At the rev-vdW-DF2 level, substitutional Rh at the Co site 0.1 Å below the Co/Si-terminated CoSi(100) surface shows a height h of Rh above the top atoms of the bare surface of 0.12 angstrom, an off-center displacement of Rh of 0.18 angstrom, a closest rhodium–silicon contact distance of 2.38 angstrom, a closest rhodium–cobalt contact distance of 2.74 angstrom, a Bader net atomic charge Q(Rh) of -0.90 e and a maximal displacement magnitude among host atoms of 0.10 angstrom.